Relaxed structures from a DFT study of Fe on Zn's site at the perfect screw dislocation in ZnSe (F-43m)

They can include metastable forms and reference structures, such as a clean host or a free molecule. Learned potentials proposed many of the starting structures, and made any amorphous part.

The host after the guest has left (288 Se and 288 Zn atoms), relaxed in r2SCAN:
576
Lattice="21.2817 -19.6264 2.0022 20.5827 19.6264 -2.0039 0 0 16.0278" pbc="T T T"
Zn 30.049 10.227 -0.945
Se 13.775 9.363 -0.844
Zn 13.8 6.903 -0.701
Zn 27.724 6.994 -0.659
Se 27.722 9.445 -0.712
Zn 16.096 10.169 -0.677
Se 16.085 12.624 -0.717
Se 20.754 9.391 -0.564
Zn 23.065 10.227 -0.575
Se 23.058 12.684 -0.554
Zn 18.398 13.446 -0.578
Zn 25.373 13.513 -0.624
Se 18.459 6.096 -0.512
Se 25.418 6.167 -0.485
Zn 20.767 6.935 -0.461
Se 18.377 15.899 -0.468
Zn 20.679 16.741 -0.399
Zn 18.496 3.641 -0.307
Zn 25.455 3.719 -0.259
Se 23.162 2.868 -0.209
Se 20.591 19.19 -0.139
Se 20.991 -0.428 0.104
Zn 16.36 0.35 0.08
Zn 23.282 0.427 0.136
Se 14.093 -0.506 0.175
Zn 21.041 -2.877 0.345
Se 27.947 -0.366 0.303
Se 5.659 2.916 0.301
Se 18.743 -3.726 0.382
Se 25.703 -3.646 0.442
Zn 30.223 0.509 0.356
Zn 35.908 3.583 0.405
Zn 14.108 -2.929 0.545
Zn 28.019 -2.825 0.563
Se 33.618 2.71 0.626
Zn 7.93 3.796 0.58
Se 7.96 6.224 0.712
Se 30.383 -6.93 0.793
Zn 11.799 -6.173 0.91
Se 11.8 -3.734 0.937
Se 32.692 -3.666 0.852
Zn 31.22 6.932 0.925
Se 10.286 9.401 0.946
Zn 32.703 -6.122 0.975
Se 31.221 9.387 1.021
Zn 10.306 6.944 1.057
Zn 12.609 10.203 1.127
Se 9.463 -6.942 1.162
Zn 35.008 -2.919 1.315
Se 12.684 2.73 1.323
Se 14.964 6.063 1.34
Se 28.9 6.183 1.331
Se 17.265 9.356 1.346
Zn 26.553 10.258 1.309
Zn 14.914 13.438 1.27
Zn 7.101 -2.859 1.422
Se 24.239 9.429 1.425
Zn 19.578 10.188 1.431
Se 19.57 12.644 1.428
Se 26.552 12.715 1.358
Se 4.771 -3.651 1.526
Zn 14.986 3.593 1.539
Zn 17.277 6.897 1.466
Zn 24.248 6.975 1.514
Zn 21.881 13.48 1.458
Se 34.968 -0.483 1.575
Zn 28.909 3.743 1.552
Se 21.943 6.134 1.558
Se 21.857 15.936 1.587
Se 19.688 2.832 1.732
Se 6.893 -0.38 1.807
Zn 37.252 0.352 1.828
Se 26.625 2.893 1.766
Zn 21.984 3.683 1.767
Zn 2.29 0.429 1.888
Se 17.535 -0.467 2.108
Zn 12.799 0.291 2.084
Zn 19.817 0.39 2.079
Se 20.015 -16.801 2.247
Zn 22.306 -15.94 2.245
Se 24.463 -0.39 2.177
Zn 26.756 0.466 2.247
Zn 9.001 0.63 2.238
Zn 4.482 3.739 2.317
Se 22.281 -13.492 2.435
Se 22.217 -3.684 2.367
Zn 17.571 -2.914 2.376
Zn 24.521 -2.841 2.417
Se 37.118 2.776 2.354
Zn 17.622 -12.736 2.501
Zn 24.582 -12.64 2.5
Zn 19.926 -9.436 2.532
Se 19.925 -6.983 2.513
Zn 22.231 -6.136 2.502
Se 15.277 -3.76 2.541
Se 31.528 -0.346 2.548
Se 15.313 -13.581 2.62
Se 17.619 -10.282 2.601
Se 24.582 -10.19 2.56
Se 26.892 -6.903 2.615
Zn 15.28 -6.204 2.637
Se 29.204 -3.636 2.606
Se 9.143 3.006 2.608
Zn 26.892 -9.353 2.685
Zn 12.967 -9.458 2.81
Zn 29.215 -6.095 2.763
Zn 31.522 -2.798 2.801
Zn 32.388 3.645 2.805
Se 12.964 -7.01 2.883
Se 32.401 6.091 2.876
Se 33.872 -6.966 3.015
Zn 10.651 -2.853 2.968
Se 11.474 6.094 3.108
Zn 30.049 10.227 3.061
Zn 8.297 -6.1 3.204
Se 10.781 -0.453 3.229
Zn 11.527 3.633 3.228
Se 13.775 9.363 3.162
Se 36.183 -3.739 3.332
Zn 13.8 6.903 3.306
Zn 27.724 6.994 3.348
Se 27.722 9.445 3.295
Zn 16.096 10.169 3.33
Se 16.085 12.624 3.29
Se 8.305 -3.635 3.368
Se 20.754 9.391 3.443
Zn 23.065 10.227 3.432
Zn 18.398 13.446 3.429
Zn 25.373 13.513 3.383
Zn 38.487 -2.917 3.543
Se 18.459 6.096 3.495
Se 25.419 6.167 3.522
Zn 20.767 6.935 3.546
Se 23.058 12.685 3.453
Se 18.377 15.899 3.539
Zn 3.581 -2.855 3.561
Zn 33.739 0.378 3.586
Se 16.198 2.787 3.6
Se 30.102 2.904 3.559
Zn 20.679 16.741 3.608
Zn 18.496 3.641 3.699
Zn 25.454 3.72 3.748
Se 38.422 -0.473 3.811
Se 23.162 2.868 3.798
Se 3.458 -0.401 3.86
Zn 40.706 0.387 3.891
Zn 5.717 0.494 3.86
Se 20.592 19.19 3.868
Se 20.991 -0.427 4.111
Zn 16.36 0.35 4.087
Zn 23.282 0.427 4.143
Se 23.481 -16.757 4.227
Se 14.093 -0.506 4.182
Zn 18.829 -15.989 4.283
Se 27.946 -0.367 4.309
Se 5.659 2.916 4.308
Zn 21.105 -12.688 4.45
Se 18.743 -3.726 4.389
Se 25.703 -3.646 4.449
Zn 21.041 -2.876 4.352
Zn 30.217 0.513 4.353
Zn 35.905 3.581 4.412
Se 18.802 -13.539 4.482
Se 25.757 -13.445 4.504
Se 21.1 -10.236 4.531
Se 23.406 -6.937 4.517
Zn 18.755 -6.176 4.515
Zn 16.45 -9.469 4.62
Zn 23.407 -9.39 4.557
Se 16.449 -7.019 4.63
Zn 25.716 -6.099 4.596
Zn 14.108 -2.929 4.553
Zn 28.02 -2.827 4.57
Se 33.617 2.709 4.635
Zn 7.93 3.796 4.587
Zn 14.149 -12.746 4.66
Zn 28.06 -12.605 4.697
Se 28.065 -10.16 4.708
Se 7.96 6.224 4.719
Se 14.134 -10.291 4.784
Se 30.383 -6.931 4.8
Zn 30.398 -9.388 4.917
Zn 11.8 -6.172 4.917
Se 11.8 -3.734 4.944
Se 32.692 -3.666 4.859
Zn 31.219 6.933 4.933
Zn 32.703 -6.122 4.982
Se 10.286 9.401 4.953
Se 31.221 9.388 5.027
Zn 10.306 6.944 5.064
Zn 12.609 10.203 5.134
Se 9.463 -6.943 5.169
Zn 35.009 -2.92 5.322
Se 12.683 2.73 5.33
Se 14.964 6.063 5.347
Se 28.899 6.183 5.338
Zn 26.553 10.258 5.316
Zn 14.914 13.437 5.278
Zn 7.101 -2.859 5.429
Se 17.265 9.356 5.352
Se 24.239 9.429 5.432
Zn 19.578 10.188 5.438
Se 19.57 12.644 5.435
Se 26.552 12.715 5.365
Se 4.771 -3.651 5.533
Zn 14.986 3.593 5.546
Zn 17.277 6.897 5.473
Zn 24.248 6.975 5.521
Zn 21.881 13.48 5.465
Se 34.968 -0.483 5.582
Zn 28.909 3.743 5.559
Se 21.943 6.134 5.565
Se 21.857 15.936 5.594
Se 19.688 2.832 5.739
Se 6.893 -0.38 5.814
Zn 37.251 0.352 5.836
Se 26.624 2.893 5.772
Zn 21.984 3.682 5.775
Zn 2.29 0.429 5.895
Se 17.535 -0.467 6.115
Zn 12.799 0.291 6.091
Zn 19.817 0.39 6.086
Se 24.463 -0.39 6.184
Zn 9.001 0.63 6.245
Se 20.015 -16.801 6.254
Zn 22.306 -15.94 6.252
Zn 26.756 0.466 6.255
Zn 4.482 3.739 6.324
Se 22.281 -13.492 6.442
Se 22.217 -3.684 6.374
Zn 17.571 -2.914 6.383
Zn 24.521 -2.841 6.424
Se 37.117 2.776 6.36
Zn 17.621 -12.737 6.508
Zn 24.582 -12.64 6.506
Zn 19.926 -9.436 6.539
Se 19.925 -6.983 6.52
Zn 22.231 -6.136 6.509
Se 15.277 -3.76 6.548
Se 15.313 -13.582 6.627
Se 17.619 -10.282 6.608
Se 24.582 -10.19 6.567
Se 26.893 -6.903 6.622
Zn 15.28 -6.204 6.644
Se 29.205 -3.636 6.613
Se 31.529 -0.345 6.553
Se 9.143 3.006 6.615
Zn 26.892 -9.353 6.692
Zn 12.968 -9.458 6.817
Zn 29.216 -6.095 6.77
Zn 31.523 -2.796 6.808
Zn 32.382 3.649 6.821
Se 12.964 -7.01 6.89
Se 32.402 6.093 6.884
Se 33.872 -6.966 7.022
Zn 10.651 -2.853 6.975
Se 11.474 6.094 7.115
Zn 30.049 10.227 7.068
Zn 8.297 -6.1 7.21
Se 10.781 -0.453 7.236
Zn 11.527 3.633 7.235
Se 13.775 9.363 7.169
Se 36.183 -3.74 7.339
Zn 13.8 6.903 7.313
Se 27.722 9.445 7.302
Zn 16.096 10.169 7.337
Se 16.085 12.624 7.297
Se 8.304 -3.635 7.375
Zn 27.724 6.994 7.355
Se 20.754 9.391 7.45
Zn 23.064 10.227 7.439
Zn 18.398 13.446 7.436
Zn 25.373 13.513 7.39
Zn 38.487 -2.917 7.55
Se 18.459 6.096 7.502
Se 25.418 6.167 7.529
Se 23.058 12.684 7.46
Se 18.377 15.899 7.546
Zn 3.581 -2.855 7.568
Zn 33.733 0.379 7.591
Se 16.198 2.787 7.607
Se 30.099 2.901 7.566
Zn 20.766 6.935 7.553
Zn 20.679 16.741 7.615
Zn 18.496 3.641 7.706
Se 38.422 -0.473 7.818
Se 23.162 2.868 7.805
Zn 25.454 3.719 7.755
Se 3.458 -0.401 7.867
Zn 40.706 0.386 7.898
Zn 5.717 0.494 7.867
Se 20.591 19.19 7.875
Se 20.992 -0.428 8.118
Zn 16.36 0.35 8.094
Se 23.481 -16.757 8.234
Se 14.093 -0.506 8.189
Zn 23.282 0.427 8.151
Zn 18.828 -15.99 8.29
Se 27.946 -0.367 8.316
Se 5.659 2.916 8.315
Se 18.743 -3.726 8.396
Zn 21.041 -2.877 8.359
Zn 30.221 0.506 8.364
Zn 35.905 3.581 8.418
Se 18.802 -13.539 8.489
Se 25.757 -13.445 8.511
Zn 21.105 -12.688 8.456
Se 21.1 -10.236 8.538
Se 23.406 -6.937 8.524
Zn 18.755 -6.176 8.522
Se 25.702 -3.646 8.456
Zn 16.45 -9.469 8.627
Zn 23.407 -9.39 8.564
Se 16.449 -7.019 8.637
Zn 25.715 -6.099 8.603
Zn 14.108 -2.929 8.559
Zn 28.019 -2.827 8.576
Se 33.618 2.708 8.643
Zn 7.93 3.795 8.594
Zn 14.15 -12.746 8.667
Zn 28.06 -12.605 8.704
Se 28.065 -10.16 8.715
Se 7.96 6.224 8.726
Se 14.135 -10.291 8.791
Se 30.383 -6.931 8.807
Zn 30.398 -9.388 8.924
Zn 11.799 -6.173 8.924
Se 32.693 -3.666 8.866
Zn 31.218 6.934 8.94
Zn 32.703 -6.122 8.989
Se 11.8 -3.734 8.951
Se 10.286 9.401 8.96
Se 31.221 9.388 9.035
Zn 10.306 6.944 9.071
Zn 12.609 10.203 9.141
Se 9.463 -6.943 9.176
Zn 35.009 -2.92 9.329
Se 12.684 2.73 9.338
Se 28.899 6.182 9.345
Zn 26.553 10.258 9.323
Zn 14.914 13.437 9.285
Zn 7.101 -2.859 9.436
Se 14.964 6.063 9.354
Se 17.265 9.356 9.359
Se 24.239 9.429 9.439
Zn 19.578 10.188 9.445
Se 19.57 12.644 9.442
Se 26.552 12.715 9.372
Se 4.771 -3.651 9.54
Zn 17.277 6.897 9.48
Zn 24.248 6.975 9.528
Zn 21.881 13.48 9.472
Se 34.968 -0.484 9.587
Zn 14.986 3.593 9.553
Zn 28.908 3.742 9.565
Se 21.943 6.133 9.572
Se 21.857 15.936 9.601
Se 19.688 2.832 9.746
Se 6.893 -0.38 9.821
Zn 37.25 0.352 9.842
Se 26.624 2.893 9.78
Zn 21.984 3.682 9.782
Zn 2.289 0.429 9.902
Se 17.535 -0.467 10.122
Zn 12.799 0.291 10.098
Zn 19.818 0.39 10.093
Se 24.464 -0.39 10.191
Se 20.015 -16.801 10.261
Zn 22.306 -15.94 10.259
Zn 26.758 0.466 10.262
Zn 9 0.63 10.253
Zn 4.482 3.739 10.331
Se 22.281 -13.492 10.449
Se 22.217 -3.684 10.381
Zn 17.571 -2.914 10.39
Zn 24.52 -2.841 10.431
Se 37.117 2.776 10.367
Zn 17.621 -12.737 10.515
Zn 24.582 -12.64 10.513
Zn 19.926 -9.436 10.546
Se 19.925 -6.983 10.527
Zn 22.231 -6.136 10.516
Se 15.313 -13.582 10.634
Se 17.619 -10.282 10.615
Se 24.582 -10.19 10.574
Se 26.892 -6.903 10.629
Se 15.277 -3.76 10.555
Se 29.205 -3.636 10.62
Se 31.528 -0.345 10.562
Se 9.143 3.006 10.622
Zn 26.892 -9.353 10.699
Zn 15.28 -6.204 10.651
Zn 12.968 -9.458 10.824
Zn 29.215 -6.094 10.777
Zn 31.523 -2.797 10.814
Zn 32.375 3.65 10.83
Se 12.964 -7.01 10.897
Se 32.401 6.093 10.89
Se 33.872 -6.966 11.029
Zn 10.651 -2.853 10.982
Se 11.474 6.094 11.122
Zn 30.049 10.228 11.075
Zn 8.297 -6.1 11.217
Se 10.781 -0.453 11.243
Zn 11.527 3.633 11.242
Se 13.775 9.363 11.176
Se 36.183 -3.74 11.346
Zn 13.8 6.903 11.32
Se 27.722 9.445 11.309
Zn 16.096 10.169 11.344
Se 16.085 12.624 11.304
Se 8.304 -3.635 11.382
Zn 27.724 6.994 11.362
Zn 23.065 10.227 11.446
Zn 18.398 13.446 11.443
Zn 25.373 13.513 11.397
Se 18.459 6.096 11.509
Se 25.418 6.167 11.536
Se 20.754 9.391 11.457
Se 23.058 12.684 11.466
Zn 3.581 -2.855 11.575
Zn 38.487 -2.917 11.557
Zn 33.736 0.374 11.596
Se 16.198 2.787 11.614
Se 30.098 2.898 11.572
Zn 20.767 6.935 11.56
Se 18.377 15.899 11.553
Zn 20.679 16.741 11.622
Zn 18.496 3.641 11.713
Se 38.422 -0.473 11.826
Se 23.162 2.868 11.812
Zn 25.454 3.719 11.762
Se 3.458 -0.401 11.874
Zn 40.705 0.386 11.905
Zn 5.717 0.494 11.874
Se 20.592 19.19 11.882
Se 20.992 -0.428 12.125
Zn 16.36 0.35 12.101
Se 23.481 -16.757 12.241
Se 14.093 -0.506 12.196
Zn 23.283 0.427 12.158
Zn 18.828 -15.99 12.297
Se 27.948 -0.366 12.323
Se 5.659 2.916 12.322
Se 18.743 -3.726 12.403
Zn 21.041 -2.877 12.366
Zn 30.227 0.501 12.381
Zn 35.906 3.583 12.425
Se 18.802 -13.539 12.496
Se 25.757 -13.445 12.518
Zn 21.105 -12.688 12.463
Se 21.1 -10.236 12.545
Se 23.406 -6.938 12.531
Zn 18.754 -6.176 12.529
Se 25.702 -3.646 12.463
Zn 16.45 -9.469 12.634
Zn 23.407 -9.39 12.571
Se 16.449 -7.019 12.644
Zn 25.715 -6.099 12.609
Zn 14.108 -2.929 12.566
Zn 28.019 -2.826 12.583
Se 33.618 2.709 12.648
Zn 7.93 3.796 12.601
Zn 14.15 -12.746 12.674
Zn 28.06 -12.605 12.711
Se 28.065 -10.16 12.722
Se 7.96 6.224 12.733
Se 14.134 -10.291 12.798
Se 30.383 -6.931 12.814
Zn 30.398 -9.388 12.931
Zn 11.799 -6.173 12.931
Se 32.692 -3.666 12.873
Zn 31.218 6.934 12.947
Zn 32.702 -6.122 12.996
Se 11.8 -3.734 12.958
Se 10.286 9.401 12.967
Se 31.22 9.388 13.042
Zn 10.306 6.944 13.078
Zn 12.609 10.203 13.148
Se 9.463 -6.942 13.183
Zn 35.009 -2.921 13.337
Se 12.684 2.73 13.344
Zn 26.553 10.258 13.33
Zn 14.914 13.437 13.292
Zn 7.101 -2.859 13.443
Se 14.964 6.063 13.361
Se 28.9 6.182 13.352
Se 17.265 9.356 13.366
Se 24.239 9.429 13.446
Se 19.57 12.644 13.449
Se 26.552 12.715 13.379
Se 4.771 -3.651 13.547
Zn 17.278 6.897 13.487
Zn 24.248 6.975 13.535
Zn 19.578 10.188 13.452
Zn 21.881 13.48 13.479
Se 34.967 -0.483 13.595
Zn 14.986 3.593 13.56
Zn 28.909 3.741 13.571
Se 21.943 6.134 13.579
Se 21.857 15.936 13.608
Se 6.893 -0.38 13.828
Zn 37.25 0.352 13.85
Se 19.688 2.832 13.753
Se 26.625 2.893 13.787
Zn 21.984 3.682 13.789
Zn 2.29 0.429 13.909
Se 17.535 -0.467 14.128
Zn 12.799 0.291 14.105
Zn 19.818 0.39 14.1
Se 24.464 -0.39 14.198
Se 20.015 -16.801 14.268
Zn 22.306 -15.94 14.266
Zn 26.758 0.465 14.269
Zn 9.001 0.63 14.26
Zn 4.482 3.739 14.338
Se 22.216 -3.684 14.388
Zn 17.571 -2.914 14.396
Zn 24.52 -2.841 14.438
Se 37.117 2.776 14.374
Se 22.281 -13.492 14.456
Zn 17.622 -12.737 14.522
Zn 24.582 -12.64 14.52
Se 19.925 -6.983 14.534
Zn 22.231 -6.136 14.523
Se 15.313 -13.581 14.641
Se 17.619 -10.282 14.622
Se 24.581 -10.19 14.581
Zn 19.926 -9.436 14.553
Se 26.892 -6.903 14.635
Se 15.277 -3.76 14.561
Se 29.204 -3.636 14.627
Se 31.527 -0.346 14.571
Se 9.143 3.006 14.629
Zn 26.892 -9.354 14.705
Zn 15.28 -6.204 14.658
Zn 12.968 -9.459 14.831
Zn 29.215 -6.095 14.784
Zn 31.522 -2.8 14.821
Zn 32.381 3.646 14.828
Se 12.964 -7.01 14.904
Se 32.401 6.092 14.897
Se 33.872 -6.966 15.036
Zn 10.651 -2.853 14.989
Se 11.474 6.094 15.129
Zn 8.297 -6.1 15.224
Zn 11.527 3.633 15.248
Se 10.781 -0.453 15.25
Se 36.183 -3.74 15.353
Se 8.304 -3.635 15.389
Zn 3.581 -2.855 15.582
Zn 38.487 -2.917 15.564
Zn 33.737 0.377 15.605
Se 16.198 2.787 15.621
Se 30.1 2.901 15.58
Se 38.422 -0.473 15.832
Se 3.458 -0.401 15.881
Zn 40.706 0.387 15.912
Zn 5.717 0.494 15.881
Se 23.481 -16.757 16.248
Zn 18.829 -15.99 16.304
Se 18.802 -13.539 16.503
Se 25.757 -13.445 16.525
Zn 21.105 -12.688 16.47
Se 23.406 -6.937 16.538
Zn 18.754 -6.176 16.536
Se 21.1 -10.236 16.552
Zn 16.449 -9.469 16.641
Zn 23.407 -9.39 16.578
Zn 25.715 -6.098 16.616
Zn 14.149 -12.746 16.681
Zn 28.061 -12.604 16.718
Se 28.066 -10.16 16.729
Se 16.449 -7.019 16.651
Se 14.134 -10.291 16.805
Zn 30.398 -9.387 16.938
